We ran r2SCAN on a neutral Ge vacancy defect in La$_3$Ni$_2$Pt$_2$Ge$_4$ (space group Immm, orthorhombic) (under Ge-rich conditions, 4i site with fractional coordinates 0, 0, 0.45) and found that its unrelaxed formation energy is 2.15 eV and its change of net moment is 0.0 μB.
When a neutral N vacancy defect in ordered Hf$_{0.25}$Ti$_{0.75}$N (space group Pm$\bar{3}$m, cubic) (Wyckoff position 1b (0.5, 0.5, 0.5), in the N-rich limit) is calculated with r2SCAN, the unrelaxed formation energy is 3.10 eV and the change of net moment is 0.0 μB.
We ran r2SCAN on a neutral C vacancy defect in Nb$_2$CS MAX phase (space group P6$_3$/mmc, hexagonal) (C-rich conditions) and found that its unrelaxed formation energy is 1.28 eV and its change of net moment is 0.0 μB.
We ran r2SCAN on a neutral Pt vacancy defect in NbPtSi (space group Pnma, orthorhombic) (Pt-rich conditions) and found that its unrelaxed formation energy is 2.65 eV and its change of net moment is 0.0 μB.
We ran r2SCAN on a neutral O vacancy defect in BiOSe (space group I4/mmm, tetragonal) (O-rich conditions) and found that its unrelaxed formation energy is 3.50 eV and its change of net moment is 0.0 μB.
When a neutral Ca vacancy defect in SrCaMgAs$_2$ (space group Cmc2$_1$, orthorhombic) (Ca-rich conditions) is calculated with r2SCAN+rVV10, the unrelaxed formation energy is 4.72 eV and the change of net moment is 0.0 μB.
We ran r2SCAN on a neutral O vacancy defect in Nb$_4$O$_5$ (space group P4$_2$/nmc, tetragonal) (Wyckoff position 2a at (0.75, 0.25, 0.75), O-rich limit) and found that its unrelaxed formation energy is 4.61 eV and its change of net moment is 0.0 μB.
We ran r2SCAN on a neutral Pd vacancy defect in SrPd$_2$P$_2$ (space group I4/mmm, tetragonal) (Pd-rich conditions) and found that its unrelaxed formation energy is 0.91 eV and its change of net moment is 0.0 μB.
We ran r2SCAN on a neutral Se vacancy defect in Ag$_2$CdSiSeS$_3$ (space group Cm, monoclinic) (Se-rich conditions) and found that its unrelaxed formation energy is 3.43 eV and its change of net moment is 0.0 μB.
We ran r2SCAN on a neutral Ta vacancy defect in Sr$_2$Ta$_2$O$_7$ (space group Cmc2$_1$, orthorhombic) (Wyckoff position 4a at (0, 0.34, 0.49), Ta-rich limit) and found that its unrelaxed formation energy is 20.19 eV and its change of net moment is 1 μB.
When a neutral O vacancy defect in palmierite-type Ba$_3$Nb$_2$O$_8$ (O-rich growth conditions, 6c site at fractional coordinates (0, 0, 0.32)) is calculated with r2SCAN, the unrelaxed formation energy is 6.10 eV and the change of net moment is 0.0 μB.
We ran r2SCAN on a neutral Ge vacancy defect in ordered Ge$_{0.25}$Si$_{0.75}$ (space group P$\bar{4}$m2, tetragonal) (Ge-rich conditions) and found that its unrelaxed formation energy is 4.28 eV and its change of net moment is 0.0 μB.
We ran r2SCAN on a neutral N vacancy defect in BaHfN$_2$ (space group P4/nmm, tetragonal) (N-rich growth conditions, 2c site at fractional coordinates (0.25, 0.25, 0.68)) and found that its unrelaxed formation energy is 4.03 eV.
When a neutral La vacancy defect in La$_3$Sn$_5$ (space group Cmcm, orthorhombic) (La-rich growth conditions, 4c site at fractional coordinates (0, 0.14, 0.25)) is calculated with r2SCAN, the unrelaxed formation energy is 2.84 eV.
We ran r2SCAN+rVV10 on a neutral As vacancy defect in Ba$_8$As$_4$Br$_3$Cl (space group R$\bar{3}$m, rhombohedral) (Wyckoff position 3a at (0, 0, 0), As-rich limit) and found that its unrelaxed formation energy is 3.77 eV.
We ran r2SCAN on V_Cu (q = 0) in stannite copper zinc germanium sulfide (space group I4̄2m) (copper-rich environment) and found that its unrelaxed formation energy is 0.74 eV.